Computed values

LAK on r2SCAN geometries run on InGaZnO4 (amorphous, low density, 5.24 g/cm³), Ga atom (bonded to 4 O; 3.97 Å from the defect) at an O vacancy (charge 0; the missing O was bonded to 1 Ga and 3 Zn; nearest metals Ga at 1.6 Å, Zn at 1.7 Å, Zn at 2.5 Å, Zn at 2.6 Å and Zn at 3.7 Å) (remark: such values missed their lab check; a learned potential made the glass) finished: ⁷¹Ga NMR quadrupolar coupling parameter C_Q = -12.2 MHz